* a-In-Ga-O (cation ratio In:Ga = 3:1), O atom (bonded to 3 In and 1 Ga; 3.56 Å from the defect) at an O vacancy (charge 0; the missing O was bonded to 3 In and 1 Ga; nearest metals Ga at 1.6 Å, In at 2.0 Å, In at 2.3 Å, In at 2.7 Å and Ga at 3.4 Å): DFT-r2SCAN (remark: such values missed their lab check; a learned potential made the glass; it may ionize in a larger cell) ¹⁷O C_Q 2.57 MHz, electric-field-gradient (EFG) asymmetry η 0.28